Calculated properties

CoFe7 in R-3m by DFT-PBEsol → density of electronic states g(E) within roughly 0.2 eV on either side of the Fermi level 0.871 states/eV per atom, spin polarization P close to the Fermi level 34.36 %, largest single-site spin moment (m_max) 2.453 μ_B
Al6PdLu2 in P-3m1 by DFT-PBEsol → density of electronic states g(E) within roughly 0.2 eV on either side of the Fermi level 0.453 states/eV per atom, isotropic shear modulus μ (Hill approximation) 39.75 GPa, isotropic Young's modulus in the Voigt–Reuss–Hill (VRH) scheme 104.4 GPa, C11 165.4 GPa, C12 50.30 GPa, C13 71.69 GPa
Zr2CSb in P63/mmc by DFT-PBEsol → density of electronic states g(E) within roughly 0.2 eV on either side of the Fermi level 0.499 states/eV per atom
CuRh2Ir2 in Cm, pressure: 20 GPa by DFT-HSE06 → density of electronic states g(E) within roughly 0.2 eV on either side of the Fermi level 0.692 states/eV per atom
TaVTiS6 in P3m1 by HSE06+D3(BJ) → density of electronic states g(E) within roughly 0.2 eV on either side of the Fermi level 0.214 states/eV per atom, spin polarization P close to the Fermi level 22.24 %, largest single-site spin moment (m_max) 1.136 μ_B
Ru2WNbTa2 in Cmmm by DFT-PBEsol → density of electronic states g(E) within roughly 0.2 eV on either side of the Fermi level 0.712 states/eV per atom, isotropic shear modulus μ (Hill approximation) 105.1 GPa, isotropic Young's modulus in the Voigt–Reuss–Hill (VRH) scheme 278.8 GPa, ν_VRH 0.326, longitudinal sound velocity vl (polycrystalline) 5.258 km s⁻¹, polycrystalline shear wave velocity 2.672 km s⁻¹
TiZn in P4/nmm by DFT-PBEsol → density of electronic states g(E) within roughly 0.2 eV on either side of the Fermi level 0.797 states/eV per atom, average band velocity magnitude at EF 2.896 10⁵ m/s, direction-averaged Drude plasma frequency 4.452 eV, free-carrier plasma energy in the ab plane 4.872 eV, intraband plasma energy for polarisation parallel to the c axis 3.460 eV, product of resistivity and electron mean free path, averaged over directions 10.57 10⁻¹⁶ Ω m²
Sc2SbSe in P4/mmm by TM → density of electronic states g(E) within roughly 0.2 eV on either side of the Fermi level 0.449 states/eV per atom, average band velocity magnitude at EF 5.589 10⁵ m/s